- (111)-oriented tetragonal CuPt2Tm surface (P4/mmm, tetragonal): RPBE E_ads(O) from RPBE 0.25 eV, RPBE-calculated adsorption energy E_ads for CO -1.08 eV, ΔE_O* − ΔE_CO* from RPBE 1.335 eV
- (110)-oriented tetragonal Nb4Sb4Ta surface (I4/m, tetragonal): RPBE E_ads(O) from RPBE -0.52 eV
- (01-11)-oriented trigonal Cu3FeS4 surface (P3m1, trigonal), slab: large: RPBE E_ads(O) from RPBE 1.59 eV
- MnCo5Ga2 (P4/mmm), (112) surface, slab: large: RPBE E_ads(O) from RPBE -0.308 eV
- W (Im-3m), (110) surface: RPBE E_ads(O) from RPBE -1.46 eV, E_ads(C) from RPBE 1.10 eV, carbon adsorption energy minus oxygen adsorption energy calculated with the RPBE functional 2.56 eV
- cubic ordered Zr0.5Ti0.5W2 (F-43m, cubic): RPBE E_ads(O) from RPBE -2.98 eV
- (104)-oriented tetragonal Fe5Pt3 surface (P4/mmm, tetragonal), slab: large: RPBE E_ads(O) from RPBE -0.772 eV
- (110)-oriented cubic SnTaTi2 surface (Fm-3m, cubic): RPBE E_ads(O) from RPBE -2.764 eV
- (111)-oriented L12 InLa3 surface: RPBE E_ads(O) from RPBE -2.91 eV, RPBE-calculated adsorption energy E_ads for CO -1.62 eV, ΔE_O* − ΔE_CO* from RPBE -1.29 eV
- (100)-oriented rock-salt AsTh surface, slab: large: RPBE E_ads(O) from RPBE -1.109 eV
- (100)-oriented cubic NTi3Zn3 surface (Fd-3m, cubic), slab: large: RPBE E_ads(O) from RPBE -2.664 eV
- PrPdSn (Pnma), (101) surface: RPBE E_ads(O) from RPBE -1.15 eV, RPBE-calculated adsorption energy E_ads for CO -1.10 eV, ΔE_O* − ΔE_CO* from RPBE -0.05 eV
- trigonal Pd6S (P-31c, trigonal): RPBE E_ads(O) from RPBE 1.326 eV
- (10-11)-oriented trigonal In2Sn2Sr surface (P-3m1, trigonal): RPBE E_ads(O) from RPBE -0.17 eV, RPBE-calculated adsorption energy E_ads for CO -0.24 eV, ΔE_O* − ΔE_CO* from RPBE 0.07 eV
- (100)-oriented orthorhombic Al5BaPt2 surface (Immm, orthorhombic), slab: large: RPBE E_ads(O) from RPBE -1.875 eV
- (101)-oriented orthorhombic Ni2SiY surface (Pnma, orthorhombic): RPBE E_ads(O) from RPBE -1.43 eV
- (001)-oriented orthorhombic As4Cd2Ge surface (Pnma, orthorhombic): RPBE E_ads(O) from RPBE 1.14 eV, RPBE-calculated adsorption energy E_ads for CO -0.03 eV, ΔE_O* − ΔE_CO* from RPBE 1.18 eV
- rhombohedral Ag6Pd (R-3m, rhombohedral): RPBE E_ads(O) from RPBE 2.03 eV
- (001)-oriented tetragonal As2CuGe surface (I-42d, tetragonal): RPBE E_ads(O) from RPBE 0.56 eV
- (021)-oriented orthorhombic Ge2Hf surface (Cmcm, orthorhombic): RPBE E_ads(O) from RPBE -0.91 eV
- Sn3Se4 (R-3m), (0001) surface: RPBE E_ads(O) from RPBE 2.16 eV, RPBE-calculated adsorption energy E_ads for CO -0.01 eV, ΔE_O* − ΔE_CO* from RPBE 2.17 eV
- (011)-oriented orthorhombic Co2GaGeMn2 surface (Pmc21, orthorhombic): RPBE E_ads(O) from RPBE -0.246 eV
- orthorhombic N5ScZr4 (Immm, orthorhombic): RPBE E_ads(O) from RPBE -0.902 eV
- ZrTa2C3 (Immm), (010) surface: RPBE E_ads(O) from RPBE 0.019 eV
- (210)-oriented orthorhombic GeRh2 surface (Pnma, orthorhombic): RPBE E_ads(O) from RPBE 0.99 eV, RPBE-calculated adsorption energy E_ads for OH 0.45 eV, ΔE_O* − ΔE_OH* from RPBE 0.55 eV
- (101)-oriented tetragonal CaIr2Ti2 surface (I4/mmm, tetragonal): RPBE E_ads(O) from RPBE -2.69 eV
- (110)-oriented chalcopyrite AgInTe2 surface: RPBE E_ads(O) from RPBE 1.80 eV, RPBE-calculated adsorption energy E_ads for CO 0.00 eV, ΔE_O* − ΔE_CO* from RPBE 1.80 eV
- Ho2MgGe2 (P4/mbm), (100) surface: RPBE E_ads(O) from RPBE -2.72 eV, RPBE-calculated adsorption energy E_ads for CO -1.16 eV, ΔE_O* − ΔE_CO* from RPBE -1.57 eV
- (0001)-oriented hexagonal Fe2Mn3Si3 surface (P63/mcm, hexagonal), slab: large: RPBE E_ads(O) from RPBE -0.341 eV
- (10-10)-oriented hexagonal GaNZr2 surface (P63/mmc, hexagonal): RPBE E_ads(O) from RPBE -1.96 eV, RPBE-calculated adsorption energy E_ads for CO -1.17 eV, ΔE_O* − ΔE_CO* from RPBE -0.80 eV
- orthorhombic BTiW (Cmcm, orthorhombic): RPBE E_ads(O) from RPBE -1.857 eV
- PdAsS (P213), (100) surface: RPBE E_ads(O) from RPBE 1.449 eV, RPBE-calculated adsorption energy E_ads for OOH 3.75 eV, ΔE_O* − ΔE_OOH* from RPBE -2.30 eV